Calculated properties

Task: estimate the r²SCAN+rVV10 result for hydroxyl-terminated monoclinic HfO$_2$(001) with 7.6 bridging OH/nm², loaded with 1.9 HCl/nm² (lateral cell area of 1.05 nm²).
Answer: average Bader charge on added H atoms coordinated to 1 O 0.62 e and mean H-O bond length for added H bonded to 1 O 0.966 angstrom

Task: estimate the r²SCAN+rVV10 result for β-Si$_3$N$_4$(0001) (F: 6.0 nm⁻², NH: 6.0 nm⁻²) plus 5.3 adsorbed HF per nm² (lateral cell area of 1.50 nm²) (remark: a rebuilt layer, which a real surface needn't reach).
Answer: average Bader charge on added H atoms coordinated to 1 N 0.46 e and mean H-N bond length for added H bonded to 1 N 1.035 angstrom